| Compound | Space group | Case | Functional | Remark | Result |
|---|---|---|---|---|---|
| iridium monosilicide | Pnma | Rh diffusing by the vacancy mechanism, substitutional on the Ir site, paired with an Ir vacancy, b < a < c setting, chemical potentials limited by the elemental phases or spontaneous vacancy formation, competing compounds neglected | optB86b-vdW on r2SCAN geometries | the same calculation in r2SCAN missed its lab check; an upper bound; diffusion in real samples may be far faster | activation energy for diffusion including vacancy formation in the iridium-rich limit 4.30 eV; activation energy for diffusion including vacancy formation in the silicon-rich limit 3.00 eV |
| OH-terminated α-cristobalite SiO₂(101) with 4.9 single Si-OH groups per nm² | - | band of the bend of CH bonded to two C and Zr (the 5th highest in wavenumber of 6 such; 2 modes per cell) at the reacting site after the step O-SiMe3* + ZrCp(NMe2)3 → O-Zr(C5H5)(NMe2)2* + SiMe3(NMe2) (earlier: SiMe3(NMe2) binds at O-H and loses NMe2 as HNMe2), lateral cell size 1.6 nm² | r2SCAN+rVV10 | such values missed their lab check in r2SCAN+rVV10; the product may have lower forms | intensity-weighted mean harmonic frequency 909 cm^-1; ν̃_harm with H replaced by ²H 737 cm^-1 |
| wurtzite gallium(III) nitride | - | nearest-neighbor F_N–Mg_Ga pair, charge -1, atom: Mg with 1 F at 1.91 Å and 3 N at 2.00 to 2.02 Å, part of the defect | r2SCAN ΔSCF | such values missed their lab check, which had only other elements; the frozen core may make Mg's shifts 10 to 20% too large | Mg 2p BE shift referenced to the magnesium-on-gallium defect with charge -1 0.64 eV; initial-state component of the Mg 2p XPS chemical shift, referenced to magnesium substituting for gallium in the -1 charge state 0.59 eV; Mg 2p XPS shift due to final-state effects (referenced to magnesium substituting for gallium in the -1 charge state) 0.05 eV |
| second intermediate in the aqueous cleavage of the Si-O bond of Si(OH)2-O in the ring Si(OH)2O(SiH2O)3 (a cluster model of SiO2) by HF2⁻ with NH4⁺ | - | 3 further explicit waters, etchant at 1 mol/L, its parts already together, associative path; at this point: adduct | ωB97M-V/SMD//B3LYP-D4 | - | Wiberg index of the scissile Si–O bond to the leaving group 0.32; central Si atomic charge (IAO) 1.92 e; IAO atomic charge on the departing O atom -0.88 e; Wiberg bond order (WBO) of the new silicon–fluorine bond 0.53 |
| the reactant complex of the gas-phase protolysis Rh(C2H4)2Cp + CH3C(O)OH → Rh(CH3C(O)O)(C2H4)2 + CpH | - | singlet | r2SCAN-D4//ωB97X-D3(BJ) | not checked against measurements | relative enthalpy ΔH at 298 K (isolated reactants taken as zero) -36.0 kJ/mol |
| amorphous In-Ga-Zn oxide (In:Ga:Zn = 1:3:2) | - | O atom (bonded to 2 Ga and 2 Zn; 3.40 Å from the defect) at an O vacancy holding two H (charge +2; as one H on metal and a hydroxyl; the missing O was bonded to 2 Ga and 2 Zn; nearest metals Zn at 1.5 Å, Ga at 1.9 Å, Zn at 2.2 Å, Ga at 2.3 Å and Ga at 3.3 Å) | LAK on r2SCAN geometries | such values missed their lab check; a learned potential made the glass | electric quadrupole coupling constant C_Q of the O-17 nucleus 2.17 MHz |
| Mg_Ni in a-Ni₅₀Zr₅₀ | - | sample mean, one value per site | RPBE on r2SCAN geometries | not checked against measurements; a learned potential made the glass; only 2 sites gave a value | substitutional energy with respect to bulk magnesium and bulk nickel 1.89 eV |
| Ti substituting for Si at the coincidence interface of Si-terminated CoSi2(111) with Ti(0001) | - | solute substituted into the most open Si site, one per 0.86 nm², 7:12 surface cells matched, rotation angle 10.9°, Ti strains -2.2% and -2.2% | r2SCAN | not checked against measurements; an idealized interface, with no sites tried inside the Ti; the partner has distorted; the host has moments that may be an artifact; the interface was relaxed in a higher electronic state | segregation energy relative to a substitutional site in bulk CoSi₂ (negative = favorable segregation) -0.45 eV |
| homogeneous gas-phase protolytic reaction between GeH₄ and (CH₃)₃CNH₂ producing GeH₃NHC(CH₃)₃ and H₂ | - | - | transition-state theory with Eckart tunneling on CCSD(T)//ωB97X-D3(BJ) | the same calculation in ωB97M-V missed its lab check on rates; its basis overbinds saddles with such heavy atoms, so the barrier is probably too low | log₁₀[k_∞(100 °C)/(cm³ molec⁻¹ s⁻¹)] -41.1; log₁₀[k_∞(200 °C)/(cm³ molec⁻¹ s⁻¹)] -35.4; log₁₀[k_∞(300 °C)/(cm³ molec⁻¹ s⁻¹)] -31.5; log₁₀[k_∞(400 °C)/(cm³ molec⁻¹ s⁻¹)] -28.8 |
| F-43m CdTe host with sodium incorporated at 1.56% of the cadmium lattice positions (2.3×10²⁰ cm⁻³) | - | periodically repeated neutral impurity, at the pure host's r2SCAN+rVV10 lattice constants, SOC not included | r2SCAN | not checked against measurements | scattering potential of the dopant for valence band holes (product of cell volume and r.m.s. matrix element, wave vector change 0.42 Å⁻¹, 0.12 eV from the band edge) 35 eV Å³ |
| diamond cubic Si | Fd-3m | Bi on Si's site next to S on Si's site, net spin 0 μB at charge +1 and 1 μB at charge 0 | DD-r2SCAN | it has rearranged away from the named sites | configuration-coordinate difference ΔQ between the q = +1 and q = 0 equilibrium geometries 0.61 amu^½ Å; peak atomic displacement for the +1/0 charge-state pair 0.06 Å |
| adsorbed SiCl₄ on the Co/Si-terminated (100) surface of CoSi at a cyclopentadienyl precoverage of 1.9 nm⁻² | - | simulation cell of 1.56 nm² in the surface plane | rev-vdW-DF2 | - | nearest surface Co distance from adsorbate Cl 2.44 Å; maximum Cl-Si bond length within the adsorbate 2.08 Å |
| Cl loss from AlCl₃* to give AlCl₂* and Cl* on the Al-terminated (110) facet of Al₃Ti already carrying 6.4 I adatoms per nm² | - | simulation cell of 1.4 nm² in the surface plane | r2SCAN+rVV10//rev-vdW-DF2 | the same calculation in rev-vdW-DF2 missed its lab check on clean surfaces' barriers; the layer has a lower arrangement that the search missed; the saddle has no imaginary mode on a rigid slab; getting through the layer probably has a higher barrier; the saddle is mainly another motion than the bond's breaking | TS energy vs. gas-phase reactant 0.64 eV |
| amorphous HfO2 with 6.7 F per nm² | - | surface Hf atom (bonded to 6 O, and to O of the adsorbate; 3.9 Å below the adsorbate-free surface's top heavy atom) beside intact adsorbed HCOOH, coverage 0.84 per nm² | PBEsol ΔSCF on r2SCAN+rVV10 geometries | its lab check passed, but had no case like this; one small patch, and a learned potential made the glass; the surface is metastable, as it has a lower form; its calibration, in a metal, may not carry over; at best metastable, as a reacted form is lower; a bond of the surface opens; less sure for a transition metal in a compound | BE(Hf 4f7/2) relative to E_vac of the surface prior to adsorption (single-line experimental calibration) 22.08 eV |
| C on O's site with added F near the interface of amorphous HfO2 on amorphous InGaZnO4 | - | 0.9 Å into the amorphous InGaZnO4 from interface 1 | HISS | one site in one model; one charge is only metastable; includes a wider rearrangement of the stack; the same calculation in HSE06 missed its lab check | (+1/0) charge transition level above the VBM of amorphous InGaZnO₄ 5.55 eV; (+1/-1) charge transition level above the VBM of amorphous InGaZnO₄ 4.79 eV |
| rutile stannic oxide | P4₂/mnm | Ru_Sn, charge 0, spin 1, about D2h symmetry, nucleus: O with 1 Ru at 2.01 Å and 2 Sn at 2.07 Å, 2.01 Å from the atom with the most spin, mean of 4 alike | PBEsol on HSE06 geometries | - | isotropic ¹⁷O hyperfine constant A_iso -0.14 MHz; ¹⁷O dipolar hyperfine coupling T (A∥ = a_iso + 2T) -6.80 MHz; ¹⁷O NQCC 5.67 MHz; Voronoi atomic spin population ρ 0.084 electrons |
| decomposition of surface-bound Si₃H₈ to surface-bound SiH₃SiH₂SiH₂ and H on Si-terminated PtSi(011) (b < a < c) bearing an F precoverage of 5.1 per nm² | - | simulation cell of 1.58 nm² in the surface plane | r2SCAN+rVV10//rev-vdW-DF2 | the same calculation in rev-vdW-DF2 missed its lab check on clean surfaces' barriers; it may split as it lands | forward barrier E_a,fwd, referenced to the adsorbed reactant 0.40 eV |
| (111) aluminum nitride surface | F4̄3m | 20.2 Å thick slab, stepped cut, 6.18 × 6.18 Å surface cell, γ = 60°, topmost N atom on one of the two faces | r2SCAN | may depend on the slab's thickness | QTAIM atomic charge -2.36 e; minimum N-Al distance 1.781 Å |
| gaseous SiHCl2I | - | name: dichloroiodosilane | binary-encounter-Bethe (BEB) theory on G0W0 levels//ωB97X-D3(BJ) | not checked against measurements | electron energy E_max at peak ionization cross section 62 eV |
| cubic diamond (carbon) | - | nearest-neighbor Mg_C–Si_C pair, charge -1, spin 1/2, about Cs symmetry, nucleus: C with 4 C at 1.49 to 1.58 Å, 2.2 Å from the atom with the most spin, mean of 2 alike | r2SCAN on HSE06 geometries | in a test radical the isotropic part was over 25% off the all-electron value | ¹³C Fermi contact term a 39.8 MHz; ¹³C anisotropic hyperfine parameter b (A∥ = a + 2b) 1.55 MHz |
| Al3 Ru2 | I4/mmm | Ta_Ru, Δμ_i ≤ 0 and vacancy E_f ≥ 0 as the only bounds on the rich limits, no limits from other compounds | PBEsol on r2SCAN geometries | not checked against measurements | solution energy of Ta under Ru-rich conditions, relative to bulk Ta 1.70 eV; solution energy of Ta under Al-rich conditions, relative to bulk Ta 0.02 eV |
| the reaction Ru(CH2CHCHCH2)(CO)3* + O* → Ru(CH2CHCHCH)(CO)3* + OH* on Ru(0001) precovered with 10.1 O per nm² | - | 1.59 nm² cell | RPBE//rev-vdW-DF2 | a ligand is bound by another atom than usual | ΔE‡ from the separately adsorbed reactants 0.62 eV |
| 4H-silicon carbide | - | nearest-neighbor P_C–Hᵢ pair, at the k site of the C sublattice, magnetization 1 μB (charge state +1) and 0 μB (charge state 0), metastable geometry in charge state +1 | HISS | one charge is never the lowest (negative U) | configuration-coordinate difference ΔQ between the q = +1 and q = 0 equilibrium geometries 1.04 amu^½ Å; peak atomic displacement for the +1/0 charge-state pair 0.21 Å |
| α-germanium | - | nearest-neighbor S_Ge–Vac_Ge pair, at the measured lattice, charge -1, spin 1/2, about Cs symmetry, nucleus: Ge with 4 Ge at 2.45 to 2.46 Å, 4.33 Å from the atom with the most spin, mean of 2 alike | HSE06 | probably depends on the cell's size; sensitive to the k-mesh; the isotropic part lacks core polarization | ⁷³Ge hyperfine principal value A_1 (ordered by increasing magnitude) -2.98 MHz; ⁷³Ge principal hyperfine coupling constant of intermediate magnitude -3.05 MHz; principal component of A(⁷³Ge) with the largest absolute value -6.11 MHz |